Computed values

Task: estimate the ωB97X-D3(BJ) result for gaseous Fe(CO)2(NO) (name: dicarbonyl(nitrosyl)iron).
Answer: r(Fe-C) (center to ligand) 1.897 angstrom, Fe–N interatomic distance 1.722 angstrom, C-Fe-C bond angle 114 deg and ∠C–Fe–N 123 deg

Q: What does PBE0-D3(BJ) give for gaseous Fe(CO)4(PEt3)?
A: The R(Fe-C), central atom-ligand is 1.764 angstrom, the R(Fe-P), central atom-ligand is 2.224 angstrom, the intrinsic atomic orbital charge on the central Fe is 0.44 e and the net Bader charge on the Fe center is 0.61 e.